Computed values

Calculations on the Sc_Hf-H_i complex in o-hafnium(IV) oxide (space group Pca21) (charge -1, spin 1/2, about C1 symmetry, nucleus: Hf with 7 O at 2.05 to 2.22 Å, 4.68 Å from the atom with the most spin) with r2SCAN on HSE06 geometries (remark: hardly checked against measurements for such a metal; this charge is never the stable one; the electron may be partly the host's own; the orbital term is left out, and may be large; the isotropic part lacks core polarization) yield an isotropic component of the ¹⁷⁷Hf hyperfine tensor of 30.1 MHz and a ¹⁷⁷Hf anisotropic hyperfine parameter b (A∥ = a + 2b) of 0.79 MHz.